DFT results

Crystal; Space group; System; Method; Remark; Substitution energy [eV]
monoclinic C1 K1 N1 Se1; P2₁/c; Cs at the K position (CsK), 1/8 substitution; PBEsol+D3(BJ); doubtful: it includes the strain energy of another functional's geometry; -0.13
Ga2S2Te; I41md; Sb substituting for Te, 1 in 8; BEEF-vdW; doubtful: it includes the strain energy of another functional's geometry; 1.15
cubic Pd1 Ti3; Pm3̄n; Au at the Pd position (AuPd), 1/8 substitution; DFT-r2SCAN; -; -0.19
trigonal ordered Hf₀.₇₅Ti₀.₂₅SeTe; P3m1; Ta at the Hf position (TaHf) (next to 3 Se and 3 Te), 1/9 substitution; rVV10; -; 1.81
trigonal In3 Ir1 Rh1 Ti3; P3; Co at the Rh position (CoRh), 1/6 substitution; PET-OMat-S (machine-learned potential); -; 0.97
trigonal Al5 Cu1; P3̄m1; Pb at the Al position (PbAl) (site 3 of 3), 1/20 substitution; DFT-PBEsol; -; 1.57
pyrochlore scandium disilicate; -; Sn at the Sc position (SnSc), 1/8 substitution; DFT-PBEsol; -; 6.99
S2 Sb1; -; Bi at the S position (BiS) (next to 1 Sb) in a sheet, 1/20 substitution; MACE-MPA-0 (machine-learned potential); -; 0.92
Sr3HfGe2O9; P-3m1; S substituting for O (next to 1 Ge and 1 Hf), 1 in 27; r²SCAN+D3(BJ); -; 4.53
zircon-type lutetium orthovanadate; -; Br at the O position (Br(O)), 1/24 substitution; DFT-PBEsol; -; 4.63
chalcopyrite silver indium diselenide; -; Mo at the In position (MoIn), 1/8 substitution; DFT-PBEsol; -; 2.36
Ga3Al2P2As3; C2; Sn substituting for Ga (next to 3 As and 1 P), 1 in 9; DFT (LDA); doubtful: it includes the strain energy of another functional's geometry; 1.55
Ag2Te2Se; P-1; S substituting for Te, 1 in 14; DFT-PBEsol; -; -0.10
orthorhombic Ag1 Ba2 Zn3; Fmmm; Li at the Ag position (LiAg), 1/4 substitution; DFT-r2SCAN; -; 0.58
hexagonal In1 N2 Ti4 Zn1; P6̄m2; C at the N position (CN), 1/8 substitution; r²SCAN+D3(BJ)-ATM; -; 1.66
cubic Fe4 Ti1 Zn1; F4̄3m; Ag at the Zn position (AgZn), 1/4 substitution; BEEF-vdW; doubtful: it includes the strain energy of another functional's geometry; 0.91